Simulation summary

transition-state theory on HSE06-D3(BJ)//r2SCAN+rVV10 predicts that the reaction O-[C3H9Si]* + InCp → O-In* + [C3H9Si]C5H5 (InCp = (cyclopentadienyl)indium) at a full inhibitor layer of (dimethylamino)trimethylsilane (bound by SiMe3(NMe2) + H* → SiC3H9* + C2H7N; 2.5 per nm²), less one molecule per cell, on a-HfO2 slab with 6.7 surface OH per nm² (1.19 nm² cell, gas at 10 Pa) (remark: not checked against measurements; one patch of a glass that a learned potential made; with estimated vibrations) has a log10 of the net rate per site in s⁻¹, ignoring competing reactions (150 °C) of -22.1, a log10 of the net rate per site in s⁻¹, ignoring competing reactions (250 °C) of -17.8 and a log10 of the net rate per site in s⁻¹, ignoring competing reactions (350 °C) of -14.9. HSE06-D3(BJ)//r2SCAN+rVV10 predicts that the reaction [C4H9O3P]H* + HfCl4 → [C4H9O3P]HfCl3* + HCl at a full inhibitor layer of butylphosphonic acid (bound by BuPO3H2 + OH* → PC4H10O3* + H2O; 1.4 per nm²) on a-WO3 with 4.1 OH/nm² (W native oxide model) (1.46 nm² cell) (remark: not checked against measurements; an unconfirmed saddle; one patch of a glass that a learned potential made) has a transition-state energy (relative to the separated reactants) of -0.76 eV and an activation barrier (from the adsorbed state) of 0.52 eV.